clean bixbyite In2O3(111) surface, surface O atom (bonded to 3 In, and to Hf of the adsorbate; 0.2 Å below the adsorbate-free surface's top heavy atom) beside intact adsorbed HfCp(NMe2)3, at a coverage of 0.56/nm² | r2SCAN+rVV10 (remark: at best metastable, as a reacted form is lower) | shortest O–In bond: 2.16 Å | O-In bond length (max): 2.25 Å | distance from surface O to the bonded Hf atom of the adsorbate: 2.20 Å